With HSE06 hybrid DFT, we obtain for MgCd4SeTe4 (Imm2) a minimum optical phonon frequency ω_min at the Γ point (imaginary modes negative) of 31.67 cm-1. With r2SCAN meta-GGA, we obtain for LaBiO4 (C2/c) a minimum optical phonon frequency ω_min at the Γ point (imaginary modes negative) of 92.47 cm-1. With SevenNet-0 (machine-learned potential), we obtain for AgCuF6 (R-3) (+2.4% biaxial strain in the (11-20) plane, other dimensions held) a minimum optical phonon frequency ω_min at the Γ point (imaginary modes negative) of 20.93 cm-1. Calculations on CuSn2 (Fm-3m) with PET-OMat-S (machine-learned potential) yield a minimum optical phonon frequency ω_min at the Γ point (imaginary modes negative) of 99.68 cm-1. With GGA-PBEsol, we obtain for Ag2GeS3 (Cc) a minimum optical phonon frequency ω_min at the Γ point (imaginary modes negative) of 23.70 cm-1. Calculations on CuGa3Sb2Se2 (P-4m2) with GGA-PBEsol yield a minimum optical phonon frequency ω_min at the Γ point (imaginary modes negative) of 43.90 cm-1. Calculations on HfZrS2Te2 (P3m1) with r²SCAN+rVV10 yield a minimum optical phonon frequency ω_min at the Γ point (imaginary modes negative) of 16.87 cm-1. With PET-OMAD-S (machine-learned potential), we obtain for GaAl2PSb2 (P3m1) a minimum optical phonon frequency ω_min at the Γ point (imaginary modes negative) of 43.22 cm-1. With GGA-PBEsol, we obtain for AgBGeO4 (I-4) a minimum optical phonon frequency ω_min at the Γ point (imaginary modes negative) of 97.04 cm-1, a ⟨ε_∞⟩ of 3.697, a long-wavelength index of refraction (isotropic average) of 1.923 and an optical anisotropy Δn (n_e − n_o) of -0.042. With GGA-PBEsol, we obtain for Al3PSb2 (I-4m2) (-0.5% biaxial strain in the (110) plane) a minimum optical phonon frequency ω_min at the Γ point (imaginary modes negative) of 56.90 cm-1, a directionally averaged lattice thermal conductivity κ_L at room temperature of 22.19 W/m·K, a lattice thermal conductivity perpendicular to the c axis at room temperature of 24.89 W/m·K and an orientation-averaged phonon thermal conductivity at room temperature for isotopically pure material of 22.48 W/m·K. Calculations on PbSi2CGe2 (Imm2) with GGA-PBEsol yield a minimum optical phonon frequency ω_min at the Γ point (imaginary modes negative) of 42.06 cm-1. Calculations on Cs2K2OI2 (I4/mmm) with SevenNet-l3i5 (machine-learned potential) yield a minimum optical phonon frequency ω_min at the Γ point (imaginary modes negative) of 27.67 cm-1.